## CSi5 [P-6m2]
GFN1-xTB (tight binding) results
near-Fermi-level density of states (DOS, window half-width ≈ 0.4 eV): 0.136 states/eV per atom

## AlIn2P3 [P-3m1], neutral missing P atom (v_P) (next to 6 In), calculated in a cell of 24 atoms
DFT (PBE) results
near-Fermi-level density of states (DOS, window half-width ≈ 0.4 eV): 0.309 states/eV per atom

## ordered Ge2.5Si0.5C [P3m1]
PBE+D3(BJ) results
near-Fermi-level density of states (DOS, window half-width ≈ 0.4 eV): 0.128 states/eV per atom

## PtSSe [P-3m1], Bi substituting for Pt, 1 in 8
r2SCAN+rVV10 results
near-Fermi-level density of states (DOS, window half-width ≈ 0.4 eV): 0.228 states/eV per atom